Compound & Space group & Case & Method & Result \\
\hline
B2CSe & - & isolated sheet & GGA-PBEsol & lattice constant a 2.945 Å; mean distance to the nearest neighbour 1.736 Å; height between the outermost atoms 2.797 Å; mean distance from Se to its 3 nearest neighbours 1.995 Å \\
monoclinic yttria & No. 12 & Cl_O center (site 5 of 5), 1/18 substitution & GGA-PBE & lattice constant a 13.90 Å; lattice constant b 3.599 Å; lattice constant c 8.794 Å; mean distance from the doped site to its 6 nearest neighbours 2.773 Å; change in volume per atom 2.973 % \\
AlCo & P-6m2 & Ru substituting for Co, 1 in 18 & GGA-PBEsol & lattice constant a 2.715 Å; lattice constant c 3.757 Å; mean distance from the doped site to its 12 nearest neighbours 2.607 Å; change in volume per atom 0.895 % \\
In2Ga6TeSe7 & No. 156 & Sn_Ga center (site 2 of 6), 16.7% Sn doping & PBE+D3(BJ) & lattice constant a 3.874 Å; lattice constant c 32.84 Å; mean distance from the doped site to its 4 nearest neighbours 2.847 Å; change in volume per atom 1.275 % \\
NiAs2 & - & (001) film, about 9 Å thick & GGA-PBEsol & lattice constant a 4.734 Å; lattice constant b 5.760 Å; mean distance to the nearest neighbour 2.274 Å; height between the outermost atoms 6.896 Å \\
B4 magnesium sulfide & - & - & r2SCAN meta-GGA & lattice constant a 4.022 Å; lattice constant c 6.447 Å \\
TiNbO4 & No. 44 & - & r2SCAN meta-GGA & lattice constant a 3.913 Å; lattice constant b 6.115 Å; lattice constant c 9.103 Å \\
Mg2Zn2SiGeS8 & No. 12 & Li_Zn center, 1/4 substitution & r2SCAN meta-GGA & lattice constant a 12.63 Å; lattice constant b 7.146 Å; lattice constant c 7.222 Å; mean distance from the doped site to its 6 nearest neighbours 2.512 Å; change in volume per atom -0.349 % \\